Computed values

Ca4 Ge3 Ni4 in No. 63, r2SCAN structure, axes a < b < c
functional: r2SCAN
ballistic conductance per area (across the (001) plane): 0.303 ×10¹⁵ S/m²
ballistic conductance per area (across the (100) plane): 0.508 ×10¹⁵ S/m²
ballistic conductance per area (across the (010) plane): 0.0863 ×10¹⁵ S/m²
ballistic conductance per area (across the (110) plane): 0.475 ×10¹⁵ S/m²
ballistic conductance per area (across the (101) plane): 0.510 ×10¹⁵ S/m²
ballistic conductance per area (across the (011) plane): 0.170 ×10¹⁵ S/m²

amorphous oxide with a metal composition of In:Ga:Zn = 1:3:6, O atom (bonded to 1 In, 1 Ga and 2 Zn; 2.66 Å from the defect) at an O vacancy holding two H (charge 0; as two H on metals; the missing O was bonded to 1 Ga and 3 Zn; nearest metals Ga at 1.9 Å, Zn at 2.0 Å, Zn at 2.0 Å, Zn at 2.3 Å and Ga at 3.4 Å)
functional: r2SCAN
remark: such values missed their lab check; a learned potential made the glass
quadrupole coupling C_Q of ¹⁷O: 3.62 MHz
field-gradient asymmetry η: 0.46

clean (111) face of CoSi$_{2}$ exposing a Si-Co-Si triple layer, tetrakis(dimethylamido)hafnium adsorbed, 1.10 nm² cell, gas at 10 Pa
functional: transition-state theory on rev-vdW-DF2//r2SCAN+rVV10
remark: not checked against measurements
log10 of the equilibrium fractional coverage by the intact molecule, ignoring reactions (250 °C): 0.0

gaseous WO2F2
functional: PBE0-D3(BJ)
W-O distance (centre to ligand): 1.687 Å
W-F distance (centre to ligand): 1.842 Å
intrinsic atomic orbital charge on the central W: 2.09 e
Bader charge on the central W: 3.02 e

bare amorphous InGaZnO4, intact adsorbed H2O2, coverage 0.86 per nm²
functional: r2SCAN on r2SCAN+rVV10 geometries
remark: one small patch, and a learned potential made the glass; at best metastable, as a reacted form is lower
shift of the vacuum level by the adsorbate (relative to the adsorbate-free surface): -0.19 eV

gaseous Cu(acac)(PH3), name: (acetylacetonato)(phosphine)copper
functional: B2GP-PLYP-D3(BJ)//ωB97X-D3(BJ)
remark: not checked against measurements; the double hybrid and the other functionals disagree
vertical ionization energy: 8.65 eV
adiabatic ionization energy: 7.90 eV

decomposition of HCOOH* to COOH* + H* on the (0001) surface of ruthenium precovered with ethylbenzene at 1.3 molecules per square nanometer, 1.59 nm² cell, PhEt: ethylbenzene
functional: optB88-vdW//rev-vdW-DF2
remark: the same calculation in rev-vdW-DF2 missed its lab check on clean surfaces' barriers
activation barrier from the adsorbed reactant: 0.35 eV
reverse activation barrier from the separately adsorbed products: 1.33 eV

an extra La atom in amorphous Al2SiO5, mean over cells' lowest sites
functional: PBEsol on r2SCAN geometries
remark: not checked against measurements; a learned potential made the glass; a charge between them is left out, as it didn't stay on the guest
transition level above valence band (+3/+1): 2.83 eV

the reaction AlI* → Al* + I* on Cu(111)
functional: rev-vdW-DF2
remark: this method missed its lab check; an earlier saddle may be higher
activation barrier from the adsorbed reactant: 0.27 eV
energy of the transition state relative to the gas-phase reactant: -1.95 eV

one V atom on free-standing pristine monolayer 1H-MoSe2
functional: RPBE on r2SCAN+rVV10 geometries
remark: not checked against measurements; the top is a crossing of two electronic states; assumes that the spin changes freely
barrier to pass through the sheet from its deepest site: 1.25 eV

Ti in No. 194, in tension along [0001], other stresses relaxed
functional: r2SCAN
remark: in r2SCAN the structure is unstable, or nearly so, even before it's strained
distance between the Ti-Ti neighbours that the load stretches most (at 42.5% tensile strain): 3.655 Å
distance between the Ti-Ti neighbours that the load stretches most (at 45% tensile strain): 3.706 Å
distance between the Ti-Ti neighbours that the load stretches most (at 47.5% tensile strain): 3.758 Å
distance between the Ti-Ti neighbours that the load stretches most (at 50% tensile strain): 3.811 Å

missing oxygen atom in the amorphous In$_{2}$O$_{3}$ network, mean over sites
functional: HISS
remark: a learned potential made the glass; not checked against measurements
lowest single-hop barrier (charge +2, the vacancy moves): 0.66 eV

amorphous oxide with a metal composition of In:Ga:Zn = 1:1:4, O atom (bonded to 1 In and 3 Zn; 3.00 Å from the defect) at interstitial H (charge -1; as a hydroxyl; nearest metals Zn at 2.4 Å, Zn at 2.5 Å, Ga at 2.5 Å, Ga at 2.8 Å and In at 3.2 Å)
functional: HSE06 on r2SCAN geometries
remark: such values missed their lab check; a learned potential made the glass; it may ionize in a larger cell; metals trap two of the electrons, and in HSE06 such forms are almost never as stable as charge +1; includes a lasting rearrangement of the glass
quadrupole coupling C_Q of ¹⁷O: -2.74 MHz

decomposition of adsorbed Mo(N(CH$_{3}$)$_{2}$)4 to adsorbed Mo(CH$_{3}$NCH$_{2}$)(N(CH$_{3}$)$_{2}$)3 and adsorbed H on molybdenum (110) precovered with 11.4 silicon atoms per square nanometer, 1.75 nm² cell
functional: rev-vdW-DF2
remark: this method missed its lab check on clean surfaces' barriers; it binds differently on the clean surface
energy of the transition state less that on the clean surface, both relative to the gas: 2.64 eV

β-Si$_{3}$N$_{4}$(0001) surface with 6.0 NH$_{2}$ and 6.0 NH groups per nm², Cl atom (in Cl5Si2; bonded to Si; one of 5 alike) of the adsorbed product of the step N-H* + Si2Cl6 → N-Si(SiCl3)Cl2* + HCl (SiCl3 = trichlorosilyl), coverage 0.67 per nm²
functional: r2SCAN on r2SCAN+rVV10 geometries
remark: the product may have lower forms
Bader charge of Cl (ground state): -0.73 e
Bader charge of Cl (with the core hole, counting its charge): 0.03 e
adsorbate's gain of Bader electrons with the core hole (which overstates the charge transfer): 0.13
range of the initial-state Cl 2p3/2 shifts over the like atoms (highest less lowest): 0.43 eV

gas-phase dissociative ionization e⁻ + InH3(py) → InH2(py)⁺ + H + 2 e⁻, py: pyridine
functional: B2GP-PLYP-D3(BJ)//ωB97X-D3(BJ)
remark: not checked against measurements
thermochemical threshold energy at 0 K: 8.19 eV

wurtzite AlN, Mn-on-Al substitution (MnAl), charge +2, 2 unpaired electrons
functional: HSE06
distance from Mn to N (the 3 nearest N): 1.80 Å
stretching force constant between Mn and N (the 3 nearest N): 12.5 eV/Å²
distance from Mn to N (the 4th nearest N): 1.81 Å
stretching force constant between Mn and N (the 4th nearest N): 11.4 eV/Å²

the reaction CHNH* → CNH* + H* on Al-terminated θ-CuAl2(001)
functional: rev-vdW-DF2
remark: not checked against measurements
reaction energy (each species adsorbed separately): 0.95 eV

amorphous ternary oxide containing indium and zinc in a mole ratio of 1 to 5, interstitial H (charge 0; as H on metal; nearest metals Zn at 1.7 Å, Zn at 1.7 Å, Zn at 2.5 Å, Zn at 2.9 Å and Zn at 3.0 Å)
functional: HSE06 on r2SCAN geometries
remark: not checked against measurements; a learned potential made the glass; the structure isn't a minimum in HSE06; this form is never the stable one in HSE06
standard deviation of the whole ESR pattern from In, Ga and H hyperfine splittings: 12.7 mT
standard deviation of the whole ESR pattern from In, Ga and H hyperfine splittings (without the nucleus that adds most): 2.5 mT
participation ratio of the spin (as a share of a cell of about 150 atoms): 0.055

AlCl3 adsorbed on bare α-quartz SiO2(0001), closed by siloxane bridges, coverage 0.70 per nm², intact
functional: ωB97M-V//r2SCAN+rVV10
remark: not checked against measurements
adsorption energy (against half a free Al2Cl6 molecule): -0.11 eV

pristine TiN(100), ordered monolayer of the thiol C10H5F17S (R-SH → RS* + ½ H2, R = 1H,1H,2H,2H-perfluorodecyl), 2.8 molecules per nm², 1 per cell
functional: BEEF-vdW on rev-vdW-DF2 geometries
remark: this kind of calculation missed its lab check; such changes were mostly too negative
change in work function on coating: 1.64 eV

reaction Rh(C2H4)2(Cp)* + H* → Rh(C2H4)2* + CpH* on Rh(111) precovered with 5.1 H per nm², 1.57 nm² cell
functional: optB88-vdW//rev-vdW-DF2
remark: the same calculation in rev-vdW-DF2 missed its lab check on clean surfaces' barriers; the barrier may be too low, as DFT didn't follow the whole path; DFT didn't follow the whole path
activation barrier from the separately adsorbed reactants: 0.98 eV

surface reaction CCHCHCC(C)O_ads → CHCHCC(C)O_ads + C$_{ads}$ over Ir(211)
functional: rev-vdW-DF2
remark: not checked against measurements
reaction energy (each species adsorbed separately): 0.09 eV

isolated neutral Co–Nb atom pair, lowest electronic state found
functional: scalar-relativistic r2SCAN
highest occupied orbital energy (0.25 Å apart): -4.63 eV
highest occupied orbital energy (0.3 Å apart): -6.11 eV
highest occupied orbital energy (0.35 Å apart): -7.10 eV
highest occupied orbital energy (0.4 Å apart): -6.02 eV
highest occupied orbital energy (0.45 Å apart): -4.50 eV
highest occupied orbital energy (0.5 Å apart): -3.22 eV

wurtzite GaN with Zn on 8.33% of the cation sites and Hf on 8.33% of the cation sites, (0001) film at -2% biaxial strain, one quasi-random Ga40Zn4Hf4N48 cell
functional: r2SCAN+rVV10
volume per cation site: 22.67 Å³
c/a ratio: 1.666
mean internal parameter u: 0.3734
mean in-plane stress (positive if tensile): -8.5 GPa

polar orthorhombic (Pca21) HfO2 with La on 3.12% of the cation sites, Gd on 3.12% of the cation sites and compensating vacancies on 1.56% of the O sites, stress-free, one quasi-random Hf30LaGdO63 cell, uniform polarization reversal with oxygen crossing the cation planes, through Pbcm
functional: HSE06 on r2SCAN+rVV10 geometries
remark: 4f levels left out
calculated band gap (at the transition state): 4.97 eV

isolated neutral Li–Pd atom pair, lowest electronic state found, relative to the separate atoms
functional: scalar-relativistic MP2
remark: not checked against measurements
interaction energy (0.8 Å apart): 62.28 eV
interaction energy (0.9 Å apart): 37.77 eV
interaction energy (1 Å apart): 22.75 eV
interaction energy (1.1 Å apart): 13.62 eV
interaction energy (1.2 Å apart): 8.133 eV
interaction energy (1.3 Å apart): 4.840 eV

5-layer stack of WSe2 in AbA BcB CaC AbA BaB stacking, sites lettered from the bottom, anions in capitals
functional: LDA
remark: not checked against measurements
mean electrostatic potential at layer 2's atoms minus layer 1's (from the bottom): -52.1 mV
mean electrostatic potential at layer 3's atoms minus layer 2's (from the bottom): -65.7 mV
mean electrostatic potential at layer 4's atoms minus layer 3's (from the bottom): -64.2 mV
mean electrostatic potential at layer 5's atoms minus layer 4's (from the bottom): -14.5 mV

glassy ZrO$_{2}$, one Kr atom, at one cell's bottleneck, in a ring of 5 Zr and 5 O atoms, centred 1.68 Å from the nearest atom of the undisturbed glass, closest contact Kr to O 2.55 Å
functional: r2SCAN on r2SCAN+rVV10 geometries
remark: not checked against measurements; a learned potential made the glass; bonds of the glass change; a lower path may be missing
barrier to permeation (highest point of the easiest path through the glass, relative to the free gas): 6.95 eV
barrier to diffusion (highest point of the easiest path through the glass, relative to the lowest site): 4.05 eV

gas-phase dissociation GaCl2(SMe)⁺ → GaCl(SMe) + Cl⁺
functional: ωB97M-V//ωB97X-D3(BJ)
remark: not checked against measurements
dissociation energy at 0 K: 7.82 eV

wurtzite Ga$_{0.75}$Sc$_{0.25}$N doped with 2.08% Lu on the cation sites, stress-free, one quasi-random Ga35Sc12LuN48 cell, uniform polarization reversal through the layered hexagonal structure
functional: HSE06 on r2SCAN+rVV10 geometries
calculated band gap (at the transition state): 2.73 eV

adsorbed SiH$_{2}$Cl$_{2}$ on Si-terminated NbSi$_{2}$(10$\bar{1}$2)
functional: rev-vdW-DF2
remark: some starts fell apart, so it may be short-lived
shortest bond from adsorbate Si to surface Nb: 2.66 Å
shortest bond from adsorbate Si to surface Si: 2.68 Å
shortest bond from adsorbate H to surface Nb: 1.90 Å
longest Cl-Si bond length within the adsorbate: 2.12 Å
longest Si-H bond length within the adsorbate: 1.70 Å